| crystal | space group | case | theory | remark | result |
|---|---|---|---|---|---|
| 1T-S2Ta | P-3m1 | 2D slab, 1L | LDA | - | cleavage energy 0.30 J/m2 |
| Na5ReO6 | C2/m | Mg substituting for Na (site 1 of 3), 20% Mg | PBE | doubtful | largest atomic spin magnetic moment 0.780 μ_B |